Simulation summary

r²SCAN predicts that Nd5Co21B4 [P6/mmm] has an absorption cross section per particle volume (C_abs/V) for a small sphere immersed in water, 400 to 700 nm of 15 μm²/μm³ and an absorption cross section per particle volume (C_abs/V) for a small sphere immersed in water, 700 to 1350 nm of 4.3 μm²/μm³.
r²SCAN predicts that PtBiSb [P213] has an absorption cross section per particle volume (C_abs/V) for a small sphere immersed in water, 400 to 700 nm of 9.3 μm²/μm³ and an absorption cross section per particle volume (C_abs/V) for a small sphere immersed in water, 700 to 1350 nm of 2.7 μm²/μm³.
r²SCAN gives Mn3CrTe4 [P-3m1] an absorption cross section per particle volume (C_abs/V) for a small sphere immersed in water, 400 to 700 nm of 9.2 μm²/μm³ and an absorption cross section per particle volume (C_abs/V) for a small sphere immersed in water, 700 to 1350 nm of 3.9 μm²/μm³.
r²SCAN gives YZr2Si2 [P4/mbm] an absorption cross section per particle volume (C_abs/V) for a small sphere immersed in water, 400 to 700 nm of 14 μm²/μm³ and an absorption cross section per particle volume (C_abs/V) for a small sphere immersed in water, 700 to 1350 nm of 6.1 μm²/μm³.
r²SCAN gives Ba2Au4GaSi3 [P-4m2] an absorption cross section per particle volume (C_abs/V) for a small sphere immersed in water, 400 to 700 nm of 22 μm²/μm³ and an absorption cross section per particle volume (C_abs/V) for a small sphere immersed in water, 700 to 1350 nm of 6.8 μm²/μm³.
r²SCAN predicts that Cu6Zn5Al [Cmmm] has an absorption cross section per particle volume (C_abs/V) for a small sphere immersed in water, 400 to 700 nm of 22 μm²/μm³ and an absorption cross section per particle volume (C_abs/V) for a small sphere immersed in water, 700 to 1350 nm of 0.66 μm²/μm³.
r²SCAN predicts that La2IrPd3Ga4 [P-4m2] has an absorption cross section per particle volume (C_abs/V) for a small sphere immersed in water, 400 to 700 nm of 24 μm²/μm³ and an absorption cross section per particle volume (C_abs/V) for a small sphere immersed in water, 700 to 1350 nm of 5.2 μm²/μm³.
r²SCAN gives La3NiIn5 [P-62m] an absorption cross section per particle volume (C_abs/V) for a small sphere immersed in water, 400 to 700 nm of 15 μm²/μm³ and an absorption cross section per particle volume (C_abs/V) for a small sphere immersed in water, 700 to 1350 nm of 4.4 μm²/μm³.
r²SCAN predicts that CaMg5Sn6 [Immm] has an absorption cross section per particle volume (C_abs/V) for a small sphere immersed in water, 400 to 700 nm of 13 μm²/μm³ and an absorption cross section per particle volume (C_abs/V) for a small sphere immersed in water, 700 to 1350 nm of 3.1 μm²/μm³.
r²SCAN gives Ba2CuAu6Bi [C2/m] an absorption cross section per particle volume (C_abs/V) for a small sphere immersed in water, 400 to 700 nm of 23 μm²/μm³ and an absorption cross section per particle volume (C_abs/V) for a small sphere immersed in water, 700 to 1350 nm of 4.6 μm²/μm³.
r²SCAN predicts that Mg2NiZn3 [R-3m] has an absorption cross section per particle volume (C_abs/V) for a small sphere immersed in water, 400 to 700 nm of 12 μm²/μm³ and an absorption cross section per particle volume (C_abs/V) for a small sphere immersed in water, 700 to 1350 nm of 4.2 μm²/μm³.
r²SCAN gives HfCu2Zn3 [P63/mmc] an absorption cross section per particle volume (C_abs/V) for a small sphere immersed in water, 400 to 700 nm of 17 μm²/μm³ and an absorption cross section per particle volume (C_abs/V) for a small sphere immersed in water, 700 to 1350 nm of 4.0 μm²/μm³.
r²SCAN gives MgPt4Cu3 [Pmma] an absorption cross section per particle volume (C_abs/V) for a small sphere immersed in water, 400 to 700 nm of 17 μm²/μm³ and an absorption cross section per particle volume (C_abs/V) for a small sphere immersed in water, 700 to 1350 nm of 4.6 μm²/μm³.
r²SCAN predicts that Hf2IrPd [Fm-3m] has an absorption cross section per particle volume (C_abs/V) for a small sphere immersed in water, 400 to 700 nm of 25 μm²/μm³ and an absorption cross section per particle volume (C_abs/V) for a small sphere immersed in water, 700 to 1350 nm of 4.8 μm²/μm³.
r²SCAN gives Hf4AuInN2 [P-6m2] an absorption cross section per particle volume (C_abs/V) for a small sphere immersed in water, 400 to 700 nm of 16 μm²/μm³ and an absorption cross section per particle volume (C_abs/V) for a small sphere immersed in water, 700 to 1350 nm of 3.9 μm²/μm³.
r²SCAN predicts that Mg6Pt2Au [Immm] has an absorption cross section per particle volume (C_abs/V) for a small sphere immersed in water, 400 to 700 nm of 18 μm²/μm³ and an absorption cross section per particle volume (C_abs/V) for a small sphere immersed in water, 700 to 1350 nm of 3.9 μm²/μm³.